Ba3SrIn4P4 (I4mm) by PET-MAD-S 1.6 (machine-learned potential) → cell volume per atom 32.4 Å³/atom
NiNbO4 (C2/m) by MACE-MPA-0 (machine-learned potential) → cell volume per atom 12.7 Å³/atom